First-principles data

We ran r²SCAN+rVV10 on tetragonal SnYLaBaOS (space group P4/mmm, tetragonal) and found that its density is 5.48 g/cm³, its energy above competing phases is 31 meV/atom, its cohesive energy is 5.61 eV/atom and its states at Fermi level is 0.12 per eV per atom.
When tetragonal V₃Zr₂ScN₃ (space group P4/mmm, tetragonal) is calculated with DFT-r2SCAN, the density is 6.11 g/cm³, the energy above competing phases is 1 meV/atom, the cohesive energy is 6.25 eV/atom and the states at Fermi level is 0.40 per eV per atom.
When tetragonal GaCsTe₂ (space group I4/mcm, tetragonal) is calculated with r²SCAN+rVV10, the density is 5.21 g/cm³, the energy above competing phases is 34 meV/atom and the cohesive energy is 3.07 eV/atom.
When BaLaAlTiO6 (space group R3) is calculated with DFT-r2SCAN, the density is 6.28 g/cm³ and the cohesive energy is 6.58 eV/atom.
When θ-aluminium oxide (space group C2/m, monoclinic) is calculated with DFT-r2SCAN, the density is 3.62 g/cm³, the energy above competing phases is 21 meV/atom and the cohesive energy is 6.43 eV/atom. In the lab, it shows a density of 3.56 g/cm³ (θ, monoclinic). In the lab, Al2O3 (corundum, R-3c) shows a cohesive energy of 731 kcal/mol.
We ran DFT-r2SCAN on triclinic Ca₇Ge₉O₂₄ (space group P1, triclinic) and found that its density is 4.49 g/cm³, its energy above competing phases is 37 meV/atom and its cohesive energy is 5.33 eV/atom.
We ran r²SCAN+U on monoclinic FeNd₂NaO₆ (space group P2₁/c, monoclinic) and found that its density is 6.31 g/cm³ and its energy above competing phases is 13 meV/atom.
We ran DFT-r2SCAN on tetragonal Fe₂Mn₂BSbAs (space group P4/m, tetragonal) and found that its density is 7.56 g/cm³, its energy above competing phases is 137 meV/atom, its cohesive energy is 4.08 eV/atom and its states at Fermi level is 0.44 per eV per atom.
When CsSc6Ir5PtAl2Te2 (space group P-4m2) is calculated with DFT-r2SCAN, the density is 8.60 g/cm³, the energy above competing phases is 49 meV/atom, the cohesive energy is 5.75 eV/atom and the states at Fermi level is 0.14 per eV per atom.
We ran DFT-r2SCAN on tetragonal Pr₈CoV₃O₃₂As₄ (space group I4̄2m, tetragonal) and found that its density is 5.06 g/cm³.
When Zn16Ge15BiSb31Te (space group P1) is calculated with HSEsol, the density is 5.75 g/cm³ and the energy above competing phases is 45 meV/atom.
When tetragonal Ge₁₇Se₂ (space group P4̄m2, tetragonal) is calculated with r²SCAN+rVV10, the density is 5.22 g/cm³, the energy above competing phases is 30 meV/atom and the cohesive energy is 3.94 eV/atom.
When monoclinic VUAgO₆ (space group P2₁/c, monoclinic) is calculated with DFT-r2SCAN, the density is 6.23 g/cm³, the energy above competing phases is -1 meV/atom and the cohesive energy is 5.82 eV/atom.
When monoclinic TaRuO₄ (space group C2/m, monoclinic) is calculated with DFT-r2SCAN, the density is 8.53 g/cm³, the energy above competing phases is 107 meV/atom, the cohesive energy is 6.41 eV/atom and the states at Fermi level is 0.14 per eV per atom.
When monoclinic TaIrSr₂O₆ (space group P2₁/c, monoclinic) is calculated with DFT-r2SCAN, the density is 8.48 g/cm³, the energy above competing phases is 10 meV/atom and the cohesive energy is 6.23 eV/atom.
When CeLuSb2 (space group R-3m) is calculated with DFT-r2SCAN, the density is 7.48 g/cm³, the energy above competing phases is 6 meV/atom, the cohesive energy is 4.65 eV/atom and the states at Fermi level is 0.29 per eV per atom.